Within LAK on r²SCAN geometries, Ge-doped 3C-SiC (F-43m, 4.5×10²⁰ cm⁻³, 0.926% of C sites substituted) (periodic array of neutral dopants, at the undoped r2SCAN lattice, no spin-orbit coupling) (remark: not checked against measurements) is found to have a doping-induced energy shift of the bottom level of the split CB edge manifold of -0.077 eV, an unfolded spectral weight of the lowest component of the split conduction band minimum of 33 %, an energy of the second-lowest split conduction-band-edge level in the doped crystal relative to the undoped edge of 0.017 eV and a CB-edge spectral weight in the 2nd-lowest split level of 66 %.
Within r²SCAN+rVV10, a C atom (in C2H6N; bonded to 3 H and N; one of 2 alike) of reacted Ta(NMe2)5 (split into C8H24N4Ta (on Al and O) and C2H6N (on Al)) on Al2O3(0001) (α phase, clean surface) (coverage 0.73 per nm²) (remark: other products may be lower) is found to have a shortest C–H bond length of 1.09 Å, a largest bonded C–H distance of 1.11 Å, a d(C–N) of 1.44 Å and a height above the topmost non-hydrogen atom of the adsorbate-free surface of 3.0 Å.
An F atom (bonded to Mo, and to Si of the surface; one of 2 alike) of intact adsorbed MoF6 on clean (010) face of orthorhombic NiSi (Pnma, shortest axis b) (coverage 0.89 per nm²) was studied in PBEsol ΔSCF on r²SCAN+rVV10 geometries (remark: not checked against measurements; the thin slab distorts; the surface is metastable, as it has a lower form; partly dissociated, with a bond stretched by over 18%; at best metastable, as a reacted form is lower), where its F 1s CLS vs. Mo-bonded F in gas-phase MoF6 (WF of the adsorbate-free surface added) equals -2.36 eV.
Within r²SCAN+rVV10//rev-vdW-DF2, Co(CO)3* → Co(CO)2* + CO* on Si-terminated CoSi2(111) (remark: this method puts whole depositions too far uphill) is found to have an energy change of the surface reaction, each species adsorbed on its own of -1.40 eV.
Within transition-state theory on r²SCAN+rVV10, the etch step CCl4(g) → CCl (on 1 Ir) + Cl (on 1 Ir) + 2 Cl (each on 3 Ir) (CCl4 breaking its C-Cl bond) on uncovered Ir(111) surface (1.02 nm² cell) (remark: not checked against measurements; a structure isn't fully relaxed) is found to have a log10 of the rate coefficient in s⁻¹ for crossing the activation barrier from the adsorbed state, 25 °C of 10.5, a log10 of the rate coefficient in s⁻¹ for crossing the activation barrier from the adsorbed state, 250 °C of 11.6 and a log10 of the rate coefficient in s⁻¹ for crossing the activation barrier from the adsorbed state, 600 °C of 12.2.
The reaction O-H* + SiMe2(NMe2)2 → O-SiMe2(NMe2)* + HNMe2 (first ligand exchange) on hydroxylated α-cristobalite SiO2(101) with 4.9 single silanols per nm² (1.63 nm² cell) was studied in r²SCAN+rVV10 (remark: not checked against measurements; includes a rearrangement after desorption; the by-product is still bonded), where its energy of desorption of the gaseous product equals -0.48 eV.
Within HSE06 + Boltzmann transport with a constant mean free path, NbIr in P4/mmm (r2SCAN structure) (remark: the same calculation in r2SCAN missed its lab check; the lattice has imaginary phonons at 295 K in one or more functionals) is found to have a Hall carrier density at 295 K from the absolute value of the average Hall coefficient of 8.64 ×10²² cm⁻³ and a 295 K Hall mobility per nm of MFP of 1.20 cm² V⁻¹ s⁻¹.
Within r2SCAN meta-GGA, an O atom (bonded to 2 In and 1 Zn at 1.92 to 2.15 Å) in amorphous In-Zn-O with In:Zn = 1:3 (defect-free, quenched sample 1) (remark: such values missed their lab check; a learned potential made the glass) is found to have a ¹⁷O QCC (C_Q) of 3.49 MHz and a ηQ of 0.40.
Within HSE06 (partly with r²SCAN force constants) + T-matrix and Boltzmann transport, Na on Zn's site in wurtzite ZnO in P63mc (charge -1, no free-carrier scattering, 1e20 defects/cm³, averaged over directions) (remark: the same calculation in r2SCAN missed its lab check on dopants that give free carriers; the defect's scattering is probably a little low) is found to have a κ_lat(200 K) of 71.0 W/m-K, a κ_lat(400 K) of 32.4 W/m-K and a κ_lat(600 K) of 20.2 W/m-K.
Within LAK, hexagonal B2Mg (remark: not checked against measurements) is found to have an areal ballistic conductance for transport normal to the (0001) plane of 0.691 ×10¹⁵ S/m², an areal ballistic conductance for transport normal to the (10-10) plane of 0.823 ×10¹⁵ S/m², an areal ballistic conductance for transport normal to the (11-20) plane of 0.825 ×10¹⁵ S/m², an areal ballistic conductance for transport normal to the (10-11) plane of 0.794 ×10¹⁵ S/m² and an orientation-averaged ballistic conductance per unit area of 0.797 ×10¹⁵ S/m².
the reaction CHCCH* + O* → CHCC* + OH* on Mo(111) was studied in RPBE//rev-vdW-DF2, where its Ea relative to separately adsorbed reactants equals 1.22 eV.
the aqueous equilibrium [Ge(OH)4] + C2H5NO2 ⇌ [Ge(C2H4NO2)(OH)3] + H2O (ligand, in any protonation state: acetohydroxamate) was studied in ωB97M-V/SMD//B3LYP-D4 with 12 explicit outer waters plus a DLPNO-CCSD(T) correction found without them (remark: not checked against measurements, and ωB97M-V/SMD's mean absolute error on binding constants is 1.8 log units), where its log Keq at 25 °C equals 0.7.
Al(CH3CH(CH2)CH3)2Br(ad) → Al(CH3CH(CH2)CH3)2(ad) + Br(ad) on Al3Ti(110) (Al-terminated) was studied in r²SCAN+rVV10//rev-vdW-DF2 (remark: this method puts whole depositions too far uphill), where its energy change of the surface reaction, each species adsorbed on its own equals -0.01 eV.
Within r²SCAN with HSE06 band edges, the H interstitial (H_i) in rhombohedral AlLaO3 (with the pure elements as reservoirs) (remark: a lower state may be missing; not checked against measurements) is found to have a defect formation energy at mid-gap of 1.09 eV and a lowest-formation-energy charge state at midgap of 1 e.
an MFM capacitor at V = 0 (film: Pca21 HfO2 (001), both electrodes: V (110)) (8 cation planes thick, bcc V strained to fit the film, abrupt single-domain model, polarization counted from cubic fluorite) was studied in PBEsol on r²SCAN+rVV10 geometries (remark: the same calculation in HSE06 missed its lab check), where its electron barrier height for polarization directed away from the interface equals 1.15 eV, its electron Schottky barrier height with polarization pointing toward the interface equals 0.87 eV, its hole injection barrier at the electrode from which the polarization points away equals 3.21 eV and its hole barrier Φh at the interface with positive bound polarization charge equals 3.49 eV.
the gas-phase dissociative ionization e⁻ + SnCl3(acac) → SnCl2(acac) + Cl⁺ + 2 e⁻ (acac: acetylacetonato) was studied in B2GP-PLYP-D3(BJ)//ωB97X-D3(BJ) (remark: not checked against measurements), where its thermochemical onset at 0 K equals 16.33 eV.